r2SCAN+rVV10 run on tetragonal (P42/nmc) ZrO2, clamped to the polar phase's (001) plane at +2% biaxial strain, in its own lowest orientation (remark: the tetragonal cell is distorted, and is tetragonal only on average) finished: ⟨Z*⟩ of Zr = 5.21 e, ⟨Z*⟩ of O = -2.61 e